Computed values

Formula & Space group & Theory & Result \\
\hline
Ba2CaAl2Ge2 & Immm & DFT (r2SCAN) & mean net atomic charge of Ba from Bader analysis 1.11 e; mean net atomic charge of Ca from Bader analysis 1.40 e; mean net atomic charge of Ge from Bader analysis -2.19 e \\
Sr2FeSbO6 & I4/m & r2SCAN+U & mean net atomic charge of Sr from Bader analysis 1.63 e; mean net atomic charge of Fe from Bader analysis 1.97 e; mean net atomic charge of Sb from Bader analysis 3.05 e; mean net atomic charge of O from Bader analysis -1.38 e \\
MnInSn2Se5 & Cmc21 & r2SCAN+rVV10 & mean net atomic charge of Mn from Bader analysis 1.15 e; mean net atomic charge of In from Bader analysis 1.11 e; mean net atomic charge of Sn from Bader analysis 0.94 e; mean net atomic charge of Se from Bader analysis -0.83 e \\
alpha-ThSi2-type lanthanum disilicide & I4_1/amd & DFT (r2SCAN) & mean net atomic charge of La from Bader analysis 1.43 e; mean net atomic charge of Si from Bader analysis -0.71 e \\
La2S6O21 & P-1 & DFT (r2SCAN) & mean net atomic charge of La from Bader analysis 2.43 e; mean net atomic charge of S from Bader analysis 4.02 e; mean net atomic charge of O from Bader analysis -1.38 e \\
LaAu2AlGe & P4/nmm & DFT (r2SCAN) & mean net atomic charge of La from Bader analysis 1.62 e; mean net atomic charge of Au from Bader analysis -1.63 e; mean net atomic charge of Al from Bader analysis 1.69 e; mean net atomic charge of Ge from Bader analysis -0.04 e \\
C18H12F4MnN2O6 & P-1 & r2SCAN+rVV10 & mean net atomic charge of N from Bader analysis -1.35 e; mean net atomic charge of H from Bader analysis 0.27 e; mean net atomic charge of Mn from Bader analysis 1.57 e; mean net atomic charge of C from Bader analysis 0.45 e; mean net atomic charge of O from Bader analysis -1.27 e; mean net atomic charge of F from Bader analysis -0.68 e \\
C12H24Cl4CuN6O8S2 & P-1 & r2SCAN+rVV10 & mean net atomic charge of Cl from Bader analysis -0.25 e \\
Ce5Tl3 & I4/mcm & DFT (r2SCAN) & mean net atomic charge of Ce from Bader analysis 1.03 e; mean net atomic charge of Tl from Bader analysis -1.72 e \\
C6H6CuN5 & Pmmn & r2SCAN+rVV10 & mean net atomic charge of Cu from Bader analysis 0.90 e; mean net atomic charge of C from Bader analysis 0.93 e; mean net atomic charge of N from Bader analysis -1.43 e; mean net atomic charge of H from Bader analysis 0.11 e \\
Ti5VC4 & C2/m & DFT (r2SCAN) & mean net atomic charge of Ti from Bader analysis 1.27 e; mean net atomic charge of V from Bader analysis 1.57 e; mean net atomic charge of C from Bader analysis -1.98 e \\
Tl3TiBr7 & Cm & r2SCAN+rVV10 & mean net atomic charge of Tl from Bader analysis 0.70 e; mean net atomic charge of Ti from Bader analysis 1.93 e; mean net atomic charge of Br from Bader analysis -0.58 e \\